DFT (PBEsol) gives K<sub>2</sub>HF (#123) (+3% equibiaxial strain in (110), other strain components zero) a low-frequency dielectric constant of 9.4.
DFT (PBEsol) gives magnesium oxide (#225) a low-frequency dielectric constant of 10.0. In the lab, it shows a static permittivity of 9.8 (periclase).
DFT (PBE) predicts that wurtzite GaP (P63mc) (remark: doubtful) has a low-frequency dielectric constant of 12.5. In the lab, GaP (zinc blende, F-43m) shows a static permittivity of 11.11 (300 K).
DFT (PBEsol) gives wurtzite ZnO (P63mc) (remark: doubtful) a low-frequency dielectric constant of 10.6. In experiments on ZnO (P63mc), the static permittivity is 9 (300 K, bulk).
DFT (PBE) predicts that SnGeSi<sub>2</sub>O<sub>8</sub> (#10) (uniaxial strain ∥ [010]: +3%) has a low-frequency dielectric constant of 14.1.
r2SCAN meta-GGA gives tetragonal zirconium oxysulfide (#129) (remark: doubtful) a low-frequency dielectric constant of 21.8.
r2SCAN+D3(BJ)-ATM predicts that K2S3 (Cmc21) (+3% biaxial strain in the (001) plane) has a low-frequency dielectric constant of 6.9.
DFT (PBEsol) gives Cs<sub>2</sub>LiGaH<sub>4</sub>F<sub>2</sub> (#12) (uniaxial strain ∥ [001]: -1%) a low-frequency dielectric constant of 8.9.
DFT (PBEsol) predicts that Mg<sub>4</sub>ZrSnO<sub>8</sub> (#10) has a low-frequency dielectric constant of 14.0.
DFT (PBEsol) gives Sn<sub>2</sub>GeSiO<sub>8</sub> (#65) a low-frequency dielectric constant of 13.3.
DFT (PBE) predicts that cubic aluminum arsenide (biaxial ε<sub>∥</sub> = -1.5%, (001) plane) has a low-frequency dielectric constant of 11.4. Measurements on unstrained AlAs (zincblende, F-43m) find a static permittivity of 10.1 (298 K).
DFT (PBEsol) gives Tl<sub>3</sub>Br<sub>2</sub>I (#187) a low-frequency dielectric constant of 17.7.
DFT (PBEsol) predicts that Al2ScN3 (P3m1) (on the lattice of Al2GaN3) has a low-frequency dielectric constant of 10.0.
r2SCAN meta-GGA predicts that calcium titanate (#148) has a low-frequency dielectric constant of 18.1. Experimentally, CaTiO3 (Pnma) has a static permittivity of 165 (293 K, approximate value).
DFT (PBEsol) gives Ta<sub>2</sub>Se<sub>5</sub> (#59) (remark: doubtful) a low-frequency dielectric constant of 17.4.
PBEsol+D3(BJ) predicts that Na2HCl (R-3m) (-2.4% biaxial strain in the (0001) plane) has a low-frequency dielectric constant of 6.9.